## ordered W0.75Mo0.25O3 [I4mm, no. 107]
GGA-PBE results
calculated direct gap Eg,dir: 0.459 eV